Simulation summary

- Al₂Fe₃Ge (space group P6₃/mmc): r2SCAN meta-GGA D_calc 6.22 g/cm3, E_compound − E_competing phases 52 meV/atom, cohesive energy E_c 4.32 eV/atom, electronic density of states at the Fermi level N(E_F) 0.33 per eV per atom
- Mo₂HfO₅ (space group C2/c): r2SCAN meta-GGA D_calc 8.28 g/cm3, E_compound − E_competing phases 63 meV/atom, electronic density of states at the Fermi level N(E_F) 0.06 per eV per atom
- SbO2 (space group P1), no spin: r2SCAN meta-GGA D_calc 5.54 g/cm3, cohesive energy E_c 4.14 eV/atom; vs measured: SbO2 (phase not stated): density 6.643 g/cm³ (powder, specific gravity, heated for 42 h), cohesive energy 4.1853 eV per atom (0 K)
- ReIrAl4 (space group Cmmm): r2SCAN meta-GGA D_calc 9.60 g/cm3, E_compound − E_competing phases -25 meV/atom, cohesive energy E_c 5.49 eV/atom, electronic density of states at the Fermi level N(E_F) 0.01 per eV per atom
- CoSbO2(PO4) (space group P-1): r²SCAN+U+rVV10 D_calc 5.07 g/cm3, E_compound − E_competing phases 56 meV/atom
- InGa3S6 (space group P-31m): r²SCAN+rVV10 D_calc 4.35 g/cm3, E_compound − E_competing phases 186 meV/atom, cohesive energy E_c 3.64 eV/atom, electronic density of states at the Fermi level N(E_F) 0.06 per eV per atom
- OsFeCd₂O₆ (space group P2₁/c): r²SCAN+U D_calc 8.37 g/cm3, E_compound − E_competing phases 27 meV/atom
- YSbSe4 (space group P21/m): r²SCAN+rVV10 D_calc 5.56 g/cm3, E_compound − E_competing phases 26 meV/atom, cohesive energy E_c 4.01 eV/atom